At the PET-OMat-S (machine-learned potential) level, BaPt3 in R-3m shows a lowest optical-branch frequency at the BZ center (negative for an imaginary mode) of 19.63 cm-1.
According to PET-OMat-S (machine-learned potential), NiVO4 in C2/c has a lowest optical-branch frequency at the BZ center (negative for an imaginary mode) of 122.1 cm-1.
According to PET-MAD-S 1.6 (machine-learned potential), BaBePH in P3m1, No. 156 has a lowest optical-branch frequency at the BZ center (negative for an imaginary mode) of 172.6 cm-1.
At the PET-OMat-S (machine-learned potential) level, Sr$_{6}$AlSb$_{2}$ in P$\bar{6}$2m, No. 189 shows a lowest optical-branch frequency at the BZ center (negative for an imaginary mode) of 53.49 cm-1.
At the MACE-MPA-0 (machine-learned potential) level, WPtNi in I4mm, No. 107 shows a lowest optical-branch frequency at the BZ center (negative for an imaginary mode) of 93.72 cm-1.
At the PET-MAD-S 1.6+D3(BJ) (machine-learned potential) level, ordered Mg$_{0.25}$Cd$_{0.75}$S$_{0.5}$Te$_{0.5}$ in Cm, No. 8 shows a lowest optical-branch frequency at the BZ center (negative for an imaginary mode) of 26.74 cm-1.
According to MACE-MPA-0 (machine-learned potential), Ti$_{3}$MoC$_{4}$ in R$\bar{3}$m, No. 166 has a lowest optical-branch frequency at the BZ center (negative for an imaginary mode) of 100.9 cm-1.
At the PET-MAD-S 1.6 (machine-learned potential) level, Fr3IrF6 in Fm-3m shows a lowest optical-branch frequency at the BZ center (negative for an imaginary mode) of -50.62 cm-1.
At the PET-MAD-S 1.6 (machine-learned potential) level, FrNa$_{2}$P in Pmmn, No. 59 shows a lowest optical-branch frequency at the BZ center (negative for an imaginary mode) of 34.99 cm-1.
At the PET-MAD-S 1.6 (machine-learned potential) level, TaW3Mo4 in Immm shows a lowest optical-branch frequency at the BZ center (negative for an imaginary mode) of 81.93 cm-1.
At the PBEsol level, ordered Mg$_{0.4}$Cd$_{0.6}$S$_{0.6}$Te$_{0.4}$ in R3m, No. 160 shows a lowest optical-branch frequency at the BZ center (negative for an imaginary mode) of 23.60 cm-1.
According to MACE-MPA-0 (machine-learned potential), Cr$_{3}$GaC in Cmcm, No. 63 has a lowest optical-branch frequency at the BZ center (negative for an imaginary mode) of 91.85 cm-1.
According to PBEsol, Sc$_{2}$Ir$_{3}$Zn in P$\bar{3}$m1, No. 164 has a lowest optical-branch frequency at the BZ center (negative for an imaginary mode) of 113.7 cm-1.
At the MACE-MPA-0 (machine-learned potential) level, NiSbAs in Pmn2$_{1}$, No. 31 shows a lowest optical-branch frequency at the BZ center (negative for an imaginary mode) of 95.57 cm-1.
At the PET-OMat-S (machine-learned potential) level, CsVSSe$_{2}$ in P$\bar{1}$, No. 2 shows a lowest optical-branch frequency at the BZ center (negative for an imaginary mode) of 40.35 cm-1.
According to MACE-MPA-0 (machine-learned potential), TiVRhGa in F$\bar{4}$3m, No. 216 has a lowest optical-branch frequency at the BZ center (negative for an imaginary mode) of 189.6 cm-1.
According to r²SCAN, Ca$_{3}$Ag$_{2}$Ge$_{4}$ in C2/m, No. 12 has a lowest optical-branch frequency at the BZ center (negative for an imaginary mode) of 28.71 cm-1.
According to MACE-MPA-0+D3(BJ) (machine-learned potential), ZrTeSe$_{4}$ in C2/m, No. 12 has a lowest optical-branch frequency at the BZ center (negative for an imaginary mode) of 40.84 cm-1.
At the PET-OMat-S (machine-learned potential) level, Zr$_{4}$C$_{2}$SbS in P$\bar{6}$m2, No. 187 shows a lowest optical-branch frequency at the BZ center (negative for an imaginary mode) of 84.20 cm-1.
At the PBEsol level, Ti$_{2}$TaMn in P4/mmm, No. 123 shows a lowest optical-branch frequency at the BZ center (negative for an imaginary mode) of 132.0 cm-1.
According to PBEsol, TaRhCoZn in F$\bar{4}$3m, No. 216 has a lowest optical-branch frequency at the BZ center (negative for an imaginary mode) of 171.1 cm-1.
According to EAM (force field), Ni$_{4}$Al in Imma, No. 74 has a lowest optical-branch frequency at the BZ center (negative for an imaginary mode) of -46.96 cm-1.
At the PBEsol level, Ru$_{2}$Ir$_{3}$Co$_{2}$ in C2/m, No. 12 shows a lowest optical-branch frequency at the BZ center (negative for an imaginary mode) of 98.75 cm-1.
At the PBEsol level, GaAl$_{2}$BN$_{4}$ in I$\bar{4}$, No. 82 shows a lowest optical-branch frequency at the BZ center (negative for an imaginary mode) of 281.7 cm-1.
At the EAM (force field) level, Ta$_{4}$W$_{5}$ in P$\bar{3}$m1, No. 164 shows a lowest optical-branch frequency at the BZ center (negative for an imaginary mode) of 88.62 cm-1.
According to PET-OMat-S (machine-learned potential), HfNb2Ge in Cmcm has a lowest optical-branch frequency at the BZ center (negative for an imaginary mode) of 63.13 cm-1.
According to PET-MAD-S 1.6 (machine-learned potential), CsRbPdS$_{2}$ in Imm2, No. 44 has a lowest optical-branch frequency at the BZ center (negative for an imaginary mode) of 48.85 cm-1.
At the PBEsol level, TiFe$_{3}$Al$_{2}$ in P4/mmm, No. 123 shows a lowest optical-branch frequency at the BZ center (negative for an imaginary mode) of 153.7 cm-1.
At the PBEsol level, Fr$_{2}$ScAgCl$_{6}$ in Fm$\bar{3}$m, No. 225 shows a lowest optical-branch frequency at the BZ center (negative for an imaginary mode) of 40.17 cm-1.
At the PBEsol level, Hf$_{2}$NiZnN in P4/nmm, No. 129 shows a lowest optical-branch frequency at the BZ center (negative for an imaginary mode) of 74.06 cm-1.
At the PBEsol level, ordered W$_{0.5}$Mo$_{0.5}$Ru$_{3}$ in P$\bar{3}$m1, No. 164 shows a lowest optical-branch frequency at the BZ center (negative for an imaginary mode) of 98.59 cm-1.
At the SevenNet-l3i5 (machine-learned potential) level, TaW2B4 in Immm shows a lowest optical-branch frequency at the BZ center (negative for an imaginary mode) of 87.67 cm-1.